| formula | space group | system | functional | remark | change in relaxed work of separation per Hf atom (bulk-to-surface segregation energy, negative if embrittling) [eV] | relative change in relaxed work of separation with respect to the pure crystal [%] |
|---|---|---|---|---|---|---|
| Ir | Fm-3m | cleavage through a sheet of Hf on Ir sites in the (111) plane, 3.91 Hf per nm² or 1 per 4 primitive cells of the plane, neutral cell, cut between atomic planes 2.22 Å apart | PBEsol on rescaled r2SCAN geometries | the same calculation in r2SCAN missed its lab check | -0.16 | -1.9 |